crystal  system  method  remark  result
reaction Ru(C6H6)(chd)* → Ru(chd)* + C6H6* on Al-terminated RuAl(100) precovered with 1.2 chd per nm²  1.61 nm² cell, chd: 1,3-cyclohexadiene  RPBE//rev-vdW-DF2  DFT didn't follow the whole path; the reactant is unbound in this method, so this means little  activation barrier from the adsorbed reactant 2.21 eV
reaction Ru(CH2CHCHCH2)(PhEt)* → Ru(PhEt)* + CH2CHCHCH2* on Ru(0001) precovered with 5.0 O per nm²  1.59 nm² cell, PhEt: ethylbenzene  RPBE//rev-vdW-DF2  a pose with a barely broken bond is lower; an adsorbed state may be short-lived; the barrier may be far too high, as the path may not begin at the reactant's lowest pose; DFT didn't follow the whole path; the reactant is unbound in this method, so this means little  activation barrier from the adsorbed reactant 0.90 eV
reaction Rh(acac)(cod)* → Rh(cyclo[CH2CH2CHCHCH2CHCHCH])(acac)* + H* on Rh(211) precovered with 5.6 CH3 per nm²  1.78 nm² cell, acac: acetylacetonate, cod: 1,5-cyclooctadiene  RPBE//rev-vdW-DF2  the reactant is unbound in this method, so this means little  activation barrier from the adsorbed reactant 1.58 eV
decomposition of surface-bound H2 to 2 surface-bound hydrogen atoms on Ir(211) already carrying 14.6 F per nm²  1.09 nm² cell  optB88-vdW//rev-vdW-DF2  the same calculation in rev-vdW-DF2 missed its lab check on clean surfaces' barriers; the layer has a lower arrangement that the search missed; the layer rearranges into a higher form than its reference, and a lower one may exist; getting through the layer probably has a higher barrier  activation barrier from the adsorbed reactant 0.33 eV; energy of the transition state relative to the gas-phase reactant 0.24 eV
the reaction CF3CHCHC(CF3)O* → CF3CCHC(CF3)O* + H* on Al/Cu-terminated θ-CuAl2(101)  -  rev-vdW-DF2  this method missed its lab check; the surface itself rearranges  activation barrier from the adsorbed reactant 1.32 eV
bond-breaking step CH3OH* → CH3O* + H* on chlorine-precovered molybdenum (321), 7.2 Cl nm⁻²  1.11 nm² cell  RPBE//rev-vdW-DF2  -  activation barrier from the adsorbed reactant 0.43 eV; reverse activation barrier from the separately adsorbed products 1.32 eV; energy of the transition state less that on the clean surface, both relative to the gas 0.34 eV
MoOCl2–O bond-breaking step MoO2Cl2* → MoOCl2* + O* on Si-terminated t-MoSi2(112) with 4.0 N(CH3)2 nm⁻² preadsorbed  1.24 nm² cell  rev-vdW-DF2  this method missed its lab check on clean surfaces' barriers; the surface itself rearranges; it may split as it lands  activation barrier from the adsorbed reactant 0.28 eV
scission of surface-bound Hf(NH3)I2 into surface-bound HfI2 and NH3 on the Hf/N termination of HfN(100)  -  RPBE//rev-vdW-DF2  -  activation barrier from the adsorbed reactant 0.73 eV
the reaction AlH2* → AlH* + H* on Al-terminated Ni2Al3(10-11)  -  optB88-vdW//rev-vdW-DF2  the same calculation in rev-vdW-DF2 missed its lab check  activation barrier from the adsorbed reactant 0.22 eV
the reaction Al(CH3)Cl* → AlCl* + CH3* on Al/Cu-terminated η2-CuAl(001) (axes b < c < a)  -  optB88-vdW//rev-vdW-DF2  the same calculation in rev-vdW-DF2 missed its lab check  activation barrier from the adsorbed reactant 0.65 eV
B–F bond scission of BF* to B* + F* over Pt(111)  -  optB88-vdW//rev-vdW-DF2  the same calculation in rev-vdW-DF2 missed its lab check  activation barrier from the adsorbed reactant 3.08 eV
the reaction Al(CH3)3* → Al(CH3)2* + CH3* on Al/Ni-terminated NiAl(110) precovered with 3.2 PF3 per nm²  0.94 nm² cell  r2SCAN+rVV10//rev-vdW-DF2  the same calculation in rev-vdW-DF2 missed its lab check on clean surfaces' barriers; it may split as it lands  activation barrier from the adsorbed reactant 0.03 eV